Calculated properties

Task: estimate the r2SCAN meta-GGA result for a-Al0.9B0.1N/GaN (remark: a learned potential made the glass).
Answer: density ρ of the insulating film 2.80 g/cc and ε_inf (insulator) 4.14

Q: What does r2SCAN meta-GGA give for amorphous B0.7Si0.3O1.65 on 4H-SiC (remark: a learned potential made the glass)?
A: The density ρ of the insulating film is 1.84 g/cc and the ε_inf (insulator) is 2.04.

Task: estimate the r2SCAN meta-GGA result for a-Sn0.8Si0.2O2/4H-SiC (remark: a learned potential made the glass).
Answer: density ρ of the insulating film 5.01 g/cc and ε_inf (insulator) 3.36

Q: What does r2SCAN meta-GGA give for amorphous Al0.6Ta0.4O1.9 on 4H-SiC (remark: a learned potential made the glass)?
A: The density ρ of the insulating film is 4.99 g/cc and the ε_inf (insulator) is 3.12.

Task: estimate the r2SCAN meta-GGA result for amorphous Ga0.7Al0.3O1.5 on 4H-SiC (remark: a learned potential made the glass).
Answer: density ρ of the insulating film 4.32 g/cc and ε_inf (insulator) 3.11

Q: What does r2SCAN meta-GGA give for amorphous Al0.6Ta0.4O1.9 on GaN (remark: a learned potential made the glass)?
A: The density ρ of the insulating film is 4.99 g/cc and the ε_inf (insulator) is 3.12.

Task: estimate the r2SCAN meta-GGA result for a-Ca0.6Sr0.4O/GaN (remark: a learned potential made the glass).
Answer: density ρ of the insulating film 3.41 g/cc and ε_inf (insulator) 3.24

Task: estimate the r2SCAN meta-GGA result for a-Ta2O5/GaN (remark: a learned potential made the glass).
Answer: density ρ of the insulating film 6.86 g/cc and ε_inf (insulator) 3.91

Q: What does r2SCAN meta-GGA give for a-Y0.6Al0.4O1.5/4H-SiC (remark: a learned potential made the glass)?
A: The density ρ of the insulating film is 4.29 g/cc and the ε_inf (insulator) is 3.35.

Task: estimate the r2SCAN meta-GGA result for amorphous Ge0.9Si0.1O1.71N0.19 on GaN (remark: a learned potential made the glass).
Answer: density ρ of the insulating film 3.58 g/cc and ε_inf (insulator) 2.75

Q: What does r2SCAN meta-GGA give for amorphous Al0.5Zr0.5O1.07N0.46 on GaN (remark: a learned potential made the glass)?
A: The density ρ of the insulating film is 4.34 g/cc and the ε_inf (insulator) is 4.42.

Task: estimate the r2SCAN meta-GGA result for a-Hf0.6Ti0.4O2/4H-SiC (remark: a learned potential made the glass).
Answer: density ρ of the insulating film 6.73 g/cc and ε_inf (insulator) 4.37